Simulation summary

YLa3N4 (space group Pm-3m) was studied in HSE06 (remark: doubtful: it includes the strain energy of another functional's geometry), where its energy of mixing ΔE_mix (reference states: LaN and YN, both in space group Fm-3m) equals 64.76 meV atom⁻¹.

Within HSE06, Y3LaN4 (space group Pm-3m) (remark: doubtful: it includes the strain energy of another functional's geometry) is found to have an energy of mixing ΔE_mix (reference states: LaN and YN, both in space group Fm-3m) of 77.67 meV atom⁻¹.